ZrRuAl (P-62m), (10-10) surface, 21.0 Å film
functional: PET-OMat-S (machine-learned potential)
surface energy per unit area: 1.66 J/m²

Hf2Nb2CN3 (#10), (110) surface, 5.3 Å slab
functional: r²SCAN
DOS within ~0.2 eV of E_F: 0.260 states/eV per atom

Hf2WAlGa2 (#12)
functional: MACE-MPA-0 (machine-learned potential)
mean atomic volume: 17.0 Å³ per atom

Sc3Rh4Ga (R-3m), Pt substituting for Rh (8-fold site), 1 in 16
functional: SevenNet-0 (machine-learned potential)
ΔE_sub: -0.11 eV

Hg7SeTe6 (#8), Sb_Te (site 2 of 6), 1 in every 18 substituted
functional: r²SCAN
a: 7.987 angstrom
b: 4.608 angstrom
lattice constant c: 26.40 angstrom
average nearest-neighbor distance at the 4-coordinate dopant site: 2.724 angstrom
per-atom volume change ΔV/V_0: -0.293 %

KTl2Br3 (C2/m), Te substituting for Br (site 2 of 2), 1 in 15
functional: DFT-LDA
total spin magnetic moment of the cell: 1 Bohr magnetons
maximum local spin moment: 0.215 Bohr magnetons

Zr2RuPd (#123), (110) surface, 6.8 Å slab
functional: v2-sregTM
DOS within ~0.2 eV of E_F: 0.732 states/eV per atom

In8PAs7 (#8)
functional: HSE
theoretical widest band gap in the vicinity of the Fermi level: 0.463 eV
theoretical gap between the highest occupied and lowest unoccupied levels: 0.463 eV

ScZnRhO4 (#74), neutral V_Zn, 28-atom simulation cell, with respect to the elemental phases
functional: HSE
remark: doubtful: it includes the strain energy of another functional's geometry
formation enthalpy: 5.58 eV

BaIrPtO6 (#149), neutral Ba_i, 27-atom simulation cell, with respect to the elemental phases
functional: GGA-PBEsol
remark: doubtful
formation enthalpy: -3.33 eV

Ta5Mo4Co (#123), (110) surface, 9.0 Å slab
functional: GGA-PBEsol
theoretical band gap: 0.00 eV

Ba2Au4Sn3Sb (C222), K substituting for Ba, 1 in 6
functional: HSE
DOS within ~0.4 eV of E_F: 0.401 states/eV per atom

Ga2Si2O7 (#14)
functional: r²SCAN
theoretical widest band gap in the vicinity of the Fermi level: 4.619 eV
theoretical gap between the highest occupied and lowest unoccupied levels: 4.619 eV

Li6UO6 (#166), Na_Li, Na doping level: 8.33%
functional: BLYP+D3(BJ)-ATM
theoretical widest band gap in the vicinity of the Fermi level: 2.145 eV
theoretical gap between the highest occupied and lowest unoccupied levels: 2.145 eV

Hg5Zn2Se7 (#1), As_Se (site 2 of 4), 1 in every 14 substituted
functional: GGA-PBEsol
ΔE_sub: 1.30 eV

Cs2TeI4 (#139), neutral V_Cs, 28-atom simulation cell, with respect to the elemental phases
functional: GGA-PBEsol
formation enthalpy: 3.64 eV

CrAl12 (#204), (001) surface, 7.5 Å slab
functional: PBEsol+DMFT
maximum PM-phase persistent d-shell moment: 1.284 Bohr magnetons
maximum equal-time d-shell moment: 2.357 Bohr magnetons
quasiparticle mass renormalisation: 1.546

YFBr2 (#194), 2D sheet, thickness of 2 layers
functional: DFT-LDA
ionization potential: 7.64 eV

Sc3TaNb2C6 (#12), (010) surface, 9.5 Å slab
functional: GGA-PBEsol
surface energy per unit area: 3.22 J/m²

MgPtSn (#216), neutral V_Mg, 24-atom simulation cell, with respect to the elemental phases
functional: r²SCAN
formation enthalpy: 2.39 eV

YbP (#225), neutral V_Yb, cell size N_atoms = 32
functional: GGA-PBEsol
DOS within ~0.4 eV of E_F: 4.478 states/eV per atom

AlInO3 (C2/m)
functional: PBE0@PBE
theoretical band gap: 5.01 eV

InGa4Al (#12), (100) surface, 10.2 Å slab
functional: DFT-LDA
E_vac − E_F: 4.31 eV

CeAgPb (P63mc)
functional: GGA-PBEsol
a: 4.849 angstrom
lattice constant c: 7.411 angstrom
density: 10.02 g/cm3
mean nearest-neighbour (NN) spacing: 2.960 angstrom
minimum nearest-neighbour distance: 2.864 angstrom

Y2CuS2Te2O14 (#2), Se_S, 1 in every 6 substituted
functional: HSE
theoretical gap between the highest occupied and lowest unoccupied levels: 4.114 eV
total spin magnetic moment of the cell: 3 Bohr magnetons
maximum local spin moment: 0.775 Bohr magnetons

Cu2CdSiSe2Te2 (Fmm2), Ag substituting for Cu, 6.25% Ag
functional: HSE
a: 8.395 angstrom
b: 8.523 angstrom
lattice constant c: 11.46 angstrom
average nearest-neighbor distance at the 4-coordinate dopant site: 2.688 angstrom
per-atom volume change ΔV/V_0: 0.753 %

RbKBrI (P4/mmm)
functional: GGA-PBEsol
E_form: -1.73 eV per atom

L12 Ni3Fe (#221), In_Ni, In doping level: 4.17%
functional: GGA-PBEsol
a: 3.520 angstrom
average nearest-neighbor distance at the 12-coordinate dopant site: 2.574 angstrom
per-atom volume change ΔV/V_0: 2.755 %

V6Ge2P (#157), neutral Vac_Ge, cell size N_atoms = 27
functional: GGA-PBEsol
DOS within ~0.4 eV of E_F: 0.801 states/eV per atom

powellite (CaMoO4), (001) surface, 5.7 Å slab
functional: CHGNet 0.3.0 (machine-learned potential)
surface energy per unit area: 0.27 J/m²

ZnSiO3 (#30), Sb_Zn, 1 in every 8 substituted
functional: GGA-PBEsol
theoretical widest band gap in the vicinity of the Fermi level: 2.172 eV
theoretical gap between the highest occupied and lowest unoccupied levels: 0.000 eV

Mn2CoZn (#99)
functional: v2-sregTM
DOS within ~0.2 eV of E_F: 0.824 states/eV per atom
Fermi-surface average of v_F: 1.625 10⁵ m/s
degree of spin polarisation around E_F: 19.14 %
maximum local spin moment: 2.564 Bohr magnetons